Computed values

formula	system	method	remark	result
amorphous Si3N4 surface with 4.3 NH2 nm⁻² and 4.3 NH nm⁻²	reaction N-H* + SiH2I2 → N-SiH2I* + HI, 1.16 nm² surface unit cell	rev-vdW-DF2//r2SCAN+rVV10	not checked against measurements; its edge-sharing tetrahedra may be unusually reactive; one patch of a glass that a learned potential made; the slab has a lower form	reaction energy (from the separated reactants to the separated products) -0.25 eV
clean Ru(0001)	reaction Ru(tmm)(CO)3 → Ru(tmm)(CO)2* + CO* (Ru(tmm)(CO)3 = tricarbonyl(trimethylenemethane)ruthenium) at a full inhibitor layer of C6H6 (bound by C6H6 → C6H6*; 2.5 per nm²), 1.57 nm² surface unit cell	optB88-vdW//r2SCAN+rVV10	not checked against measurements; includes a rearrangement of the surface; the inhibitors move aside, over an unknown barrier	reaction energy (from the separated reactants to the adsorbed products) -2.29 eV